{"compound": "MgCu2-type SrAl2", "method": "DFT-PBEsol", "bulk modulus [GPa]": 52}